Formula  Symmetry  Method  Band gap E$_g$ including spin-orbit coupling (r2SCAN) [eV]
C$_{12}$H$_{14}$Cl$_4$N$_2$O$_2$U  P$\bar{1}$  r²SCAN + spin-orbit coupling  2.35
K$_2$BiAlTe$_4$  I$\bar{4}$2m  r²SCAN + spin-orbit coupling  0.57
Rb$_2$LiPCl$_6$  Fm$\bar{3}$m  r²SCAN + spin-orbit coupling  2.71
K$_5$Se$_3$  I4/m  r²SCAN + spin-orbit coupling  0.88
Pb$_3$O$_2$(TeO$_3$)  Cmc2$_1$  r²SCAN + spin-orbit coupling  2.70
YCl$_2$F  Immm  r²SCAN + spin-orbit coupling  4.80
YPSe2S2  P-1  r²SCAN + spin-orbit coupling  2.00
CsCO$_2$N$_5$  C2/c  r²SCAN + spin-orbit coupling  3.15
CsRbMgPb  P21/m  r²SCAN + spin-orbit coupling  0.22
CuScSnSe$_3$  Cmcm  r²SCAN + spin-orbit coupling  0.85
KMgScCl$_6$  P$\bar{3}$1c  r²SCAN + spin-orbit coupling  4.59
Al$_2$Te$_4$O$_{11}$  P2$_1$/c  r²SCAN + spin-orbit coupling  3.16
Sr$_2$AlGeAs  P2$_1$/m  r²SCAN + spin-orbit coupling  0.34
AlP$_3$O$_9$  Cc  r²SCAN + spin-orbit coupling  6.62
NaBi$_3$O$_2$(AsO$_4$)$_2$  P1  r²SCAN + spin-orbit coupling  2.85
C30H36B2O4  P-1  r²SCAN + spin-orbit coupling  3.24
NaLiSnBr$_4$  Imma  r²SCAN + spin-orbit coupling  2.85
TlIn$_2$GaF$_6$  R$\bar{3}$  r²SCAN + spin-orbit coupling  2.82
potassium calcium uranium selenide K2Ca2USe6  C2/m  r²SCAN + spin-orbit coupling  0.83
Ga2GeBr8  C2/m  r²SCAN + spin-orbit coupling  2.96
BaSrSiS$_4$  P2$_1$/m  r²SCAN + spin-orbit coupling  3.38
CsRbTc$_2$O$_8$  R$\bar{3}$m  r²SCAN + spin-orbit coupling  4.03
C$_{12}$H$_{12}$BiCl$_3$N$_2$  P$\bar{1}$  r²SCAN + spin-orbit coupling  3.27
LuYO2(O2)  Cm  r²SCAN + spin-orbit coupling  4.32